First-principles data

PBEsol run on Zr2Al in I4/mcm, neutral carbon in an interstitial position, 24-atom simulation cell, -0.8% equibiaxial strain parallel to (001) finished: largest displacement of a host atom = 0.211 Å
r2SCAN run on ordered CdS0.2Te0.8 in Cm, neutral sulfur self-interstitial, 30 atoms per supercell finished: largest displacement of a host atom = 1.054 Å